DFT results

α-cristobalite SiO2(101) with a single-silanol density of 4.9 nm⁻², band of the antisymmetric deformation of CH3 bonded to N (the higher in wavenumber of 2 such; one mode per cell) at the reacting site before the step O-Hf(NEtMe)(OH)2* + H2O → O-Hf(OH)3* + HNEtMe (earlier: Hf(NEtMe)4 binds at O-H and loses NEtMe as HNEtMe, then H2O replaces the grafted group's NEtMe with OH, releasing HNEtMe (twice)), cell area 1.6 nm² | rev-vdW-DF2 (remark: such values missed their lab check in r2SCAN+rVV10) | harmonic wavenumber 1455 cm-1
amorphous oxide of In and Zn in the atomic ratio 1:5, In atom (neighbours O at 2.14, 2.17, 2.23, 2.31 and 2.34 Å; H at 1.81 Å; nearest metal Zn at 2.75 Å; 1.81 Å from the defect) at interstitial H (charge -1; as H on metal; nearest metals In at 1.8 Å, Zn at 1.8 Å, Zn at 2.8 Å, Zn at 2.9 Å and Zn at 3.0 Å) | r2SCAN (remark: not checked against measurements; a learned potential made the glass; usually not the lowest form at this charge; without the cell's charged background, about 0.2 eV higher per unit of positive charge; with the core hole its sign may differ) | initial-state In 1s binding-energy shift (relative to its element's mean in the defect-free film) -0.23 eV | initial-state In 1s binding-energy shift (relative to the same atom without the defect) -0.62 eV
Pca2₁ ZrO2 with 6.25% Sr on cation sites, compensated by vacancies on 3.12% of O sites, (001) film, biaxial strain ε = -2%, one Zr30Sr2O62 quasirandom cell, lowest-lying unconstrained +P to −P path found, 32 f.u. | HSE06 on r²SCAN+rVV10 geometries | computed band gap (at the transition state) 5.12 eV
the reaction TaI5* → TaI4* + I* on Al-terminated Al3Ta(110) precovered with 5.0 C2H5 per nm², 1.4 nm² cell | harmonic transition-state theory on RPBE//rev-vdW-DF2 (remark: the layer rearranges into a higher form than its reference, and a lower one may exist; may be too fast, as any rise to the separated fragments isn't counted; the reactant is unbound in this method, so this means little) | log10 of the forward rate constant in s⁻¹ (200 °C) 2.1 | log10 of the forward rate constant in s⁻¹ (300 °C) 4.0 | log10 of the forward rate constant in s⁻¹ (400 °C) 5.3
amorphous oxide with a metal composition of In:Ga:Zn = 1:3:6, Zn atom (bonded to 5 O; 3.90 Å from the defect) at an O vacancy (charge 0; the missing O was bonded to 2 Ga and 1 Zn; nearest metals Ga at 1.0 Å, Ga at 2.0 Å, Zn at 2.4 Å, Zn at 3.1 Å and Zn at 3.6 Å) | HSE06 on r²SCAN geometries (remark: such values missed their lab check; a learned potential made the glass) | quadrupole coupling C_Q of ⁶⁷Zn 9.7 MHz
m-hafnium oxide, indium incorporated on the hafnium sublattice paired with tantalum incorporated on the hafnium sublattice (In_Hf–Ta_Hf), most stable geometry for each charge state | DD-r²SCAN (remark: the supercell may bias an open shell's anisotropy; not checked against measurements) | slope of the formation energy with tensile biaxial strain in the (001) plane (charge +1, Fermi level at the valence band top) 44 meV/% | slope of the formation energy with tensile strain under uniaxial stress along [100] (charge +1, Fermi level at the valence band top) 23 meV/%
wurtzite GaN [P63mc], As on N's site next to Fe on Ga's site, charge 0, spin 5/2, about C3v symmetry, nucleus: Ga with 4 N at 1.94 to 1.96 Å, 3.22 Å from the atom with the most spin, mean of 6 alike | HSE06 (remark: the isotropic part lacks core polarization) | isotropic ⁶⁹Ga hyperfine coupling a 7.47 MHz | axial ⁶⁹Ga hyperfine coupling b (A∥ = a + 2b) 0.96 MHz
amorphous oxide with a metal composition of In:Ga:Zn = 3:1:1, O vacancy with one H 2.9 Å away (charge 0; as H on metal; the missing O was bonded to 2 In, 1 Ga and 1 Zn; the metals nearest to the vacant site are Ga at 1.6 Å, In at 2.2 Å, In at 2.3 Å, Zn at 2.4 Å and Ga at 3.2 Å) | HSE06 on r²SCAN geometries (remark: not checked against measurements; a learned potential made the glass; the structure isn't a minimum in HSE06; it may ionize in a larger cell; this form is never the stable one in HSE06) | standard deviation of the whole ESR pattern from In, Ga and H hyperfine splittings 102.1 mT | standard deviation of the whole ESR pattern from In, Ga and H hyperfine splittings (without the nucleus that adds most) 15.0 mT | participation ratio of the spin (as a share of a cell of about 170 atoms) 0.030